Calculated properties

| Compound | Case | Method | Remark | Initial-state Hf 4f binding-energy shift caused by the defect (one atom 2.8 Å from the defect's centre, the lower in value of 2 sorts there) [eV] | Initial-state Hf 4f binding-energy shift caused by the defect (one atom 2.8 Å from the defect's centre, the higher in value of 2 sorts there) [eV] | Initial-state O 1s binding-energy shift caused by the defect (one atom 2.8 Å from the defect's centre) [eV] | Initial-state O 1s binding-energy shift caused by the defect (one atom 3.2 Å from the defect's centre) [eV] | Initial-state Hf 4f binding-energy shift caused by the defect (mean over 2 atoms 3.3 Å from the defect's centre) [eV] | Initial-state O 1s binding-energy shift caused by the defect (one atom 3.4 Å from the defect's centre, the lower in value of 2 sorts there) [eV] |
|---|---|---|---|---|---|---|---|---|---|
| HfO₂ on SiO₂ (both amorphous) | interstitial H (charge +1; 4.0 Å into the amorphous HfO2 from the interface; nearest its centre are H at 0.0 Å, O at 1.0 Å and O at 2.0 Å) in a stack | PBEsol on HSE06 geometries | atoms' shifts narrowly missed their lab check; one small model of the interface; includes a wider rearrangement of the stack | 0.29 | 0.49 | 0.16 | 0.33 | 0.15 | 0.11 |